Relaxed structures from a DFT study of Hf on Si's site at the 90° Shockley partial in Si (Fd-3m)

They can include metastable forms and reference structures, such as a clean host or a free molecule. Learned potentials proposed many of the starting structures, and made any amorphous part.

The defect in the dipole's cell (HfSi575, charge +2), relaxed in r2SCAN:
576
Lattice="18.8433 -18.9121 -0.0004 21.0148 18.9121 -0.0003 0 0 15.3992" pbc="T T T"
Si 16.456 -12.984 0.049
Si 23.081 -12.994 0.046
Si 18.672 -12.201 0.041
Si 25.256 -12.161 0.037
Si 11.93 -9.844 0.036
Si 18.636 -9.839 -0.001
Si 14.167 -9.045 0.002
Si 30.726 5.8 0.048
Si 26.265 9.051 0.016
Si 21.789 9.848 0.002
Si 28.498 9.863 0.038
Si 15.164 12.172 0.027
Si 21.754 12.212 0.041
Si 17.34 13.003 0.038
Si 21.005 -16.152 0.104
Si 16.56 -15.346 0.089
Si 7.475 -6.651 0.056
Si 9.705 -5.784 0.051
Si 9.694 -3.37 0.071
Si 31.816 -2.941 0.08
Si 5.067 -2.749 0.112
Si 35.362 2.764 0.1
Si 8.648 2.894 0.131
Si 30.743 3.384 0.068
Si 4.343 3.564 0.104
Si 32.954 6.67 0.053
Si 23.97 12.998 0.053
Si 17.235 15.357 0.092
Si 23.867 15.36 0.095
Si 19.416 16.162 0.098
Si 37.944 -0.39 0.183
Si 2.479 0.401 0.194
Si 35.688 0.406 0.238
Si 4.735 -0.394 0.263
Si 31.501 -0.645 0.398
Si 9.088 0.617 0.536
Si 29.321 -0.676 1.255
Si 11.359 0.627 1.425
Si 15.743 -0.394 1.69
Si 30.728 -6.776 1.849
Si 26.369 -5.925 1.836
Si 26.425 -3.584 1.799
Si 13.146 -3.47 1.825
Si 19.89 -3.542 1.826
Si 28.64 -2.881 1.779
Si 22.128 -2.753 1.82
Si 15.446 -2.739 1.819
Si 22.437 -0.401 1.783
Si 18.006 0.394 1.754
Si 24.724 0.36 1.755
Si 18.292 2.744 1.816
Si 11.777 2.909 1.782
Si 20.529 3.547 1.833
Si 13.992 3.598 1.8
Si 14.053 5.938 1.839
Si 15.293 -9.832 1.93
Si 21.942 -9.847 1.918
Si 28.518 -9.797 1.861
Si 17.523 -9.055 1.918
Si 24.141 -9.042 1.905
Si 17.553 -6.689 1.875
Si 24.16 -6.697 1.866
Si 19.785 -5.906 1.866
Si 13.084 -5.85 1.881
Si 25.013 2.72 1.868
Si 27.329 3.468 1.89
Si 20.637 5.909 1.872
Si 27.365 5.862 1.915
Si 16.26 6.704 1.863
Si 22.87 6.696 1.885
Si 9.686 6.799 1.858
Si 16.281 9.049 1.902
Si 22.903 9.063 1.923
Si 11.901 9.818 1.858
Si 25.133 9.849 1.936
Si 18.478 9.854 1.916
Si 17.691 -16.141 2.024
Si 19.893 -15.352 2.021
Si 13.096 -13.006 1.983
Si 19.782 -12.994 1.973
Si 15.322 -12.204 1.968
Si 21.983 -12.203 1.965
Si 10.819 -9.016 1.962
Si 10.827 -6.614 1.963
Si 32.912 -5.977 1.959
Si 6.32 -5.885 1.987
Si 32.848 -3.646 2.035
Si 6.244 -3.513 2.024
Si 34.981 -2.752 2.025
Si 8.466 -2.648 2.032
Si 31.971 2.667 2.018
Si 5.438 2.766 2.041
Si 34.19 3.532 2.013
Si 7.57 3.658 2.043
Si 7.506 5.99 1.969
Si 29.62 6.642 1.967
Si 29.614 9.045 1.963
Si 18.439 12.211 1.958
Si 25.108 12.221 1.972
Si 20.64 13.002 1.971
Si 20.529 15.362 2.017
Si 22.731 16.152 2.027
Si 1.405 -0.399 2.112
Si 39.012 0.41 2.106
Si 34.624 -0.401 2.19
Si 5.804 0.419 2.212
Si 32.339 0.32 2.34
Si 8.084 -0.313 2.396
Hf 27.723 0.631 2.808
Si 12.373 -0.305 3.419
Si 14.667 0.407 3.591
Si 29.623 -3.732 3.729
Si 25.331 -2.871 3.729
Si 18.808 -2.752 3.749
Si 12.024 -2.645 3.742
Si 19.081 -0.401 3.683
Si 21.337 0.407 3.697
Si 15 2.751 3.717
Si 17.223 3.538 3.743
Si 10.775 3.757 3.732
Si 18.624 -9.852 3.85
Si 25.222 -9.827 3.837
Si 20.836 -9.072 3.839
Si 27.42 -9.05 3.787
Si 14.201 -6.653 3.811
Si 20.853 -6.721 3.798
Si 27.417 -6.73 3.769
Si 29.632 -6.038 3.761
Si 16.452 -5.896 3.797
Si 23.06 -5.942 3.789
Si 23.128 -3.605 3.755
Si 16.549 -3.534 3.751
Si 25.63 -0.581 3.752
Si 21.616 2.758 3.755
Si 23.88 3.544 3.771
Si 17.327 5.896 3.784
Si 23.979 5.91 3.806
Si 10.779 6.062 3.772
Si 12.998 6.743 3.768
Si 19.542 6.698 3.799
Si 26.229 6.682 3.83
Si 12.998 9.065 3.785
Si 19.573 9.059 3.837
Si 15.198 9.836 3.831
Si 16.554 -15.35 3.942
Si 16.449 -12.99 3.9
Si 23.08 -12.994 3.897
Si 18.664 -12.211 3.893
Si 25.256 -12.161 3.887
Si 11.946 -9.814 3.887
Si 14.18 -9.028 3.852
Si 7.476 -6.65 3.906
Si 9.706 -5.784 3.901
Si 9.695 -3.37 3.921
Si 31.736 -2.838 3.943
Si 28.551 2.806 3.919
Si 30.83 3.493 3.927
Si 30.767 5.872 3.907
Si 32.984 6.714 3.905
Si 26.261 9.064 3.856
Si 21.789 9.849 3.851
Si 28.499 9.864 3.889
Si 15.164 12.171 3.877
Si 21.755 12.212 3.89
Si 17.339 13.005 3.887
Si 23.971 12.998 3.902
Si 17.234 15.36 3.939
Si 23.868 15.36 3.945
Si 19.416 16.163 3.948
Si 21.005 -16.153 3.955
Si 5.068 -2.749 3.962
Si 37.94 -0.391 4.038
Si 2.479 0.401 4.044
Si 35.355 2.761 3.955
Si 8.649 2.894 3.981
Si 4.343 3.564 3.955
Si 4.736 -0.394 4.113
Si 35.683 0.406 4.097
Si 31.188 -0.554 4.268
Si 9.091 0.617 4.386
Si 28.799 -0.469 5.002
Si 11.361 0.627 5.275
Si 15.743 -0.394 5.54
Si 28.598 -2.789 5.572
Si 22.356 -0.389 5.642
Si 18.006 0.394 5.604
Si 24.592 0.4 5.598
Si 11.778 2.909 5.632
Si 13.992 3.598 5.649
Si 28.518 -9.798 5.71
Si 30.728 -6.778 5.693
Si 17.55 -6.691 5.729
Si 24.154 -6.704 5.719
Si 19.78 -5.907 5.72
Si 26.362 -5.939 5.695
Si 13.084 -5.849 5.732
Si 26.424 -3.606 5.655
Si 13.147 -3.47 5.676
Si 19.882 -3.545 5.685
Si 15.446 -2.739 5.67
Si 22.112 -2.747 5.677
Si 18.29 2.744 5.666
Si 24.98 2.746 5.685
Si 20.526 3.548 5.682
Si 27.264 3.559 5.734
Si 14.054 5.937 5.689
Si 20.636 5.909 5.721
Si 16.261 6.703 5.713
Si 22.868 6.698 5.734
Si 9.687 6.798 5.708
Si 11.901 9.817 5.706
Si 13.097 -13.002 5.837
Si 19.781 -12.995 5.824
Si 15.322 -12.203 5.822
Si 21.981 -12.205 5.816
Si 15.292 -9.832 5.783
Si 21.94 -9.85 5.77
Si 17.522 -9.055 5.771
Si 10.818 -9.012 5.815
Si 24.138 -9.047 5.759
Si 10.827 -6.611 5.816
Si 32.905 -5.96 5.792
Si 6.32 -5.884 5.837
Si 32.832 -3.622 5.849
Si 27.332 5.918 5.771
Si 7.507 5.99 5.819
Si 29.605 6.652 5.821
Si 16.281 9.049 5.751
Si 22.903 9.064 5.772
Si 29.613 9.051 5.818
Si 18.479 9.854 5.765
Si 25.133 9.85 5.787
Si 18.439 12.212 5.806
Si 25.108 12.222 5.821
Si 20.64 13.002 5.82
Si 17.691 -16.142 5.874
Si 19.893 -15.353 5.871
Si 6.245 -3.512 5.874
Si 34.972 -2.751 5.867
Si 8.467 -2.648 5.882
Si 31.975 2.682 5.885
Si 5.439 2.766 5.891
Si 34.193 3.538 5.873
Si 7.571 3.658 5.893
Si 20.529 15.361 5.865
Si 22.731 16.151 5.877
Si 1.407 -0.4 5.963
Si 34.569 -0.409 6.017
Si 39.013 0.409 5.956
Si 32.262 0.319 6.142
Si 5.806 0.419 6.061
Si 8.086 -0.312 6.245
Si 28.003 0.329 7.174
Si 12.375 -0.304 7.27
Si 14.668 0.407 7.443
Si 29.614 -3.694 7.519
Si 19.057 -0.401 7.549
Si 25.726 -0.396 7.46
Si 27.423 -9.052 7.639
Si 20.876 -6.693 7.649
Si 27.423 -6.733 7.619
Si 29.63 -6.01 7.59
Si 16.444 -5.903 7.649
Si 23.089 -5.893 7.637
Si 16.541 -3.539 7.605
Si 23.191 -3.536 7.6
Si 18.798 -2.755 7.605
Si 25.409 -2.744 7.563
Si 12.024 -2.644 7.593
Si 21.299 0.409 7.565
Si 28.393 2.657 7.608
Si 15 2.75 7.568
Si 21.609 2.76 7.608
Si 17.224 3.536 7.593
Si 23.873 3.548 7.612
Si 10.777 3.757 7.582
Si 17.328 5.894 7.633
Si 10.78 6.061 7.622
Si 12.999 6.743 7.618
Si 19.542 6.697 7.649
Si 12.998 9.065 7.633
Si 23.081 -12.994 7.748
Si 18.67 -12.203 7.743
Si 25.257 -12.162 7.738
Si 11.928 -9.842 7.738
Si 18.634 -9.841 7.7
Si 25.224 -9.827 7.688
Si 20.848 -9.053 7.689
Si 14.166 -9.045 7.703
Si 14.192 -6.664 7.662
Si 23.974 5.915 7.658
Si 26.218 6.711 7.691
Si 19.574 9.058 7.686
Si 26.253 9.082 7.719
Si 15.196 9.842 7.674
Si 21.79 9.848 7.701
Si 28.496 9.87 7.742
Si 15.159 12.18 7.713
Si 21.756 12.211 7.74
Si 17.338 13.005 7.734
Si 21.006 -16.153 7.804
Si 16.558 -15.347 7.792
Si 16.454 -12.986 7.751
Si 7.476 -6.647 7.758
Si 9.706 -5.781 7.753
Si 9.695 -3.368 7.772
Si 31.756 -2.871 7.791
Si 5.069 -2.749 7.811
Si 35.36 2.763 7.804
Si 8.65 2.895 7.831
Si 30.724 3.392 7.765
Si 4.344 3.564 7.805
Si 30.719 5.807 7.753
Si 32.95 6.673 7.755
Si 23.972 12.997 7.752
Si 17.23 15.36 7.783
Si 23.87 15.358 7.794
Si 19.413 16.162 7.794
Si 37.924 -0.393 7.876
Si 2.484 0.401 7.892
Si 35.656 0.401 7.921
Si 4.739 -0.394 7.962
Si 31.309 -0.589 8.164
Si 9.091 0.617 8.236
Si 29.035 -0.6 9.036
Si 11.361 0.627 9.126
Si 28.639 -2.88 9.449
Si 15.736 -0.395 9.398
Si 24.662 0.406 9.409
Si 30.725 -6.765 9.528
Si 26.366 -5.921 9.535
Si 26.428 -3.582 9.493
Si 13.144 -3.472 9.527
Si 19.894 -3.542 9.531
Si 15.442 -2.741 9.523
Si 22.128 -2.738 9.52
Si 22.404 -0.387 9.467
Si 17.994 0.395 9.468
Si 18.288 2.745 9.52
Si 24.977 2.751 9.532
Si 11.779 2.909 9.483
Si 20.523 3.549 9.536
Si 27.275 3.493 9.54
Si 13.994 3.597 9.501
Si 14.055 5.937 9.539
Si 11.899 9.826 9.548
Si 15.291 -9.834 9.632
Si 21.944 -9.844 9.619
Si 28.52 -9.799 9.561
Si 17.522 -9.054 9.62
Si 24.141 -9.039 9.606
Si 17.554 -6.69 9.578
Si 24.161 -6.694 9.565
Si 32.911 -5.975 9.643
Si 13.081 -5.852 9.582
Si 19.785 -5.902 9.569
Si 20.634 5.91 9.574
Si 27.34 5.873 9.595
Si 16.263 6.702 9.56
Si 22.866 6.699 9.587
Si 9.688 6.797 9.558
Si 16.283 9.047 9.594
Si 22.901 9.065 9.625
Si 18.48 9.852 9.614
Si 25.129 9.857 9.647
Si 17.694 -16.141 9.723
Si 19.895 -15.351 9.721
Si 13.091 -13.01 9.683
Si 19.784 -12.993 9.674
Si 15.317 -12.205 9.669
Si 21.984 -12.201 9.665
Si 10.814 -9.019 9.663
Si 10.825 -6.616 9.665
Si 6.319 -5.883 9.689
Si 32.844 -3.643 9.701
Si 6.244 -3.512 9.725
Si 34.978 -2.755 9.717
Si 8.466 -2.648 9.733
Si 31.958 2.667 9.718
Si 5.439 2.766 9.74
Si 34.181 3.53 9.714
Si 7.571 3.658 9.742
Si 7.508 5.989 9.669
Si 29.598 6.639 9.666
Si 29.61 9.042 9.666
Si 18.44 12.209 9.653
Si 25.106 12.226 9.678
Si 20.641 13 9.669
Si 20.531 15.359 9.711
Si 22.732 16.15 9.724
Si 1.406 -0.401 9.805
Si 39.013 0.409 9.791
Si 34.61 -0.407 9.879
Si 5.806 0.419 9.912
Si 32.326 0.325 10.029
Si 8.085 -0.312 10.096
Si 12.371 -0.305 11.122
Si 28.044 0.326 11.054
Si 25.757 -0.394 11.297
Si 14.664 0.407 11.298
Si 29.644 -3.735 11.403
Si 23.202 -3.529 11.445
Si 25.424 -2.739 11.413
Si 12.021 -2.646 11.444
Si 19.084 -0.4 11.394
Si 21.342 0.406 11.402
Si 15.001 2.751 11.421
Si 17.225 3.539 11.449
Si 10.775 3.756 11.432
Si 18.636 -9.839 11.549
Si 25.225 -9.825 11.536
Si 20.851 -9.049 11.538
Si 27.422 -9.047 11.486
Si 14.194 -6.664 11.511
Si 20.881 -6.688 11.497
Si 27.422 -6.726 11.464
Si 29.64 -6.041 11.451
Si 16.447 -5.901 11.497
Si 23.096 -5.887 11.485
Si 16.547 -3.537 11.453
Si 18.808 -2.752 11.451
Si 28.405 2.657 11.451
Si 21.616 2.758 11.458
Si 23.876 3.546 11.462
Si 17.327 5.898 11.487
Si 23.978 5.91 11.508
Si 10.78 6.06 11.472
Si 12.998 6.746 11.464
Si 19.543 6.696 11.503
Si 26.231 6.675 11.527
Si 12.997 9.069 11.477
Si 19.573 9.058 11.539
Si 15.201 9.829 11.521
Si 16.558 -15.345 11.639
Si 16.455 -12.984 11.599
Si 23.082 -12.993 11.596
Si 18.671 -12.201 11.591
Si 25.257 -12.16 11.587
Si 11.929 -9.844 11.586
Si 14.167 -9.045 11.552
Si 7.474 -6.653 11.608
Si 9.704 -5.786 11.602
Si 9.693 -3.371 11.622
Si 31.78 -2.892 11.646
Si 35.359 2.764 11.649
Si 30.733 3.389 11.61
Si 30.721 5.803 11.599
Si 32.95 6.671 11.602
Si 26.259 9.058 11.563
Si 21.789 9.845 11.555
Si 28.495 9.861 11.59
Si 15.17 12.161 11.558
Si 21.754 12.21 11.592
Si 17.343 13 11.582
Si 23.969 12.998 11.607
Si 17.24 15.354 11.629
Si 23.867 15.36 11.646
Si 19.42 16.161 11.642
Si 21.006 -16.153 11.653
Si 5.066 -2.749 11.662
Si 37.953 -0.391 11.723
Si 2.477 0.4 11.74
Si 8.649 2.894 11.68
Si 4.344 3.565 11.654
Si 4.734 -0.394 11.811
Si 35.704 0.409 11.769
Si 31.339 -0.611 12.017
Si 9.088 0.618 12.087
Si 29.066 -0.616 12.893
Si 11.357 0.628 12.977
Si 15.747 -0.395 13.245
Si 26.436 -3.583 13.344
Si 28.651 -2.89 13.312
Si 22.432 -0.389 13.318
Si 18.012 0.393 13.313
Si 24.699 0.402 13.263
Si 11.777 2.909 13.332
Si 13.991 3.601 13.349
Si 28.519 -9.798 13.408
Si 30.734 -6.781 13.389
Si 17.556 -6.688 13.426
Si 24.164 -6.693 13.414
Si 13.081 -5.852 13.431
Si 19.789 -5.901 13.417
Si 26.37 -5.923 13.386
Si 13.145 -3.472 13.375
Si 19.899 -3.54 13.378
Si 15.444 -2.74 13.37
Si 22.136 -2.738 13.367
Si 18.297 2.743 13.373
Si 24.987 2.746 13.38
Si 20.538 3.543 13.392
Si 27.283 3.474 13.396
Si 14.052 5.941 13.388
Si 20.64 5.905 13.427
Si 27.349 5.857 13.448
Si 16.26 6.706 13.413
Si 22.875 6.688 13.443
Si 9.687 6.798 13.407
Si 11.902 9.814 13.403
Si 13.094 -13.007 13.531
Si 19.784 -12.992 13.522
Si 15.32 -12.204 13.518
Si 21.984 -12.2 13.514
Si 15.293 -9.833 13.481
Si 21.945 -9.843 13.468
Si 17.524 -9.053 13.468
Si 10.814 -9.021 13.512
Si 24.142 -9.039 13.455
Si 10.825 -6.618 13.514
Si 32.925 -6.003 13.488
Si 6.318 -5.885 13.537
Si 32.875 -3.68 13.541
Si 7.507 5.989 13.518
Si 29.602 6.633 13.515
Si 29.611 9.038 13.514
Si 16.279 9.051 13.45
Si 22.905 9.057 13.478
Si 25.135 9.841 13.493
Si 18.478 9.854 13.466
Si 18.438 12.211 13.506
Si 25.108 12.216 13.526
Si 20.639 13.002 13.52
Si 17.693 -16.14 13.571
Si 19.895 -15.35 13.569
Si 6.242 -3.513 13.574
Si 34.995 -2.763 13.564
Si 8.464 -2.649 13.582
Si 31.968 2.671 13.565
Si 5.438 2.766 13.59
Si 34.188 3.534 13.563
Si 7.57 3.658 13.592
Si 20.528 15.361 13.565
Si 22.729 16.152 13.577
Si 1.407 -0.399 13.66
Si 34.657 -0.41 13.712
Si 39.015 0.411 13.651
Si 32.397 0.335 13.835
Si 5.802 0.419 13.761
Si 8.082 -0.313 13.945
Si 28.097 0.28 14.925
Si 12.373 -0.305 14.969
Si 14.666 0.408 15.141
Si 19.094 -0.404 15.244
Si 25.792 -0.409 15.164
Si 27.423 -9.049 15.335
Si 20.881 -6.69 15.346
Si 27.425 -6.729 15.315
Si 29.644 -6.042 15.305
Si 16.446 -5.902 15.345
Si 23.097 -5.891 15.335
Si 29.652 -3.733 15.27
Si 16.546 -3.538 15.3
Si 23.201 -3.532 15.295
Si 18.806 -2.754 15.297
Si 25.425 -2.747 15.265
Si 12.022 -2.645 15.292
Si 21.361 0.396 15.255
Si 28.425 2.633 15.314
Si 21.633 2.749 15.318
Si 14.999 2.752 15.267
Si 17.223 3.539 15.294
Si 23.905 3.524 15.326
Si 10.774 3.758 15.282
Si 17.326 5.897 15.335
Si 10.778 6.062 15.321
Si 12.998 6.745 15.317
Si 19.542 6.697 15.35
Si 12.997 9.066 15.335
Si 25.224 -9.827 15.385
Si 20.851 -9.05 15.387
Si 14.194 -6.664 15.359
Si 23.99 5.896 15.368
Si 26.243 6.662 15.383
Si 19.572 9.059 15.388
Si 15.198 9.837 15.38
